First-principles data

Q: What does r2SCAN give for Os<sub>3</sub>Si (P4/mmm)?
A: The net moment is 0.0 μB/atom.

Task: estimate the r2SCAN+rVV10 result for Si<sub>2</sub>H<sub>2</sub>S<sub>3</sub> (P-42<sub>1</sub>c).
Answer: net moment 0.0 μB/atom

Q: What does r2SCAN give for HfPdGe (P21/m)?
A: The net moment is 0.0 μB/atom.

Task: estimate the r2SCAN+rVV10 result for K<sub>2</sub>Pd<sub>3</sub>Se<sub>4</sub> (Fddd).
Answer: net moment 0.0 μB/atom